First-principles data

Crystal  System  Functional  Remark  Quadrupole coupling C_Q of ¹⁷O [MHz]
a-InGaZnO4  O atom (bonded to 3 In and 1 Zn; 3.31 Å from the defect) at interstitial H (charge +1; as a hydroxyl; nearest metals In at 2.4 Å, In at 2.7 Å, Zn at 2.8 Å, Ga at 2.8 Å and In at 2.9 Å)  HSE06 on r2SCAN geometries  such values missed their lab check; a learned potential made the glass  -3.45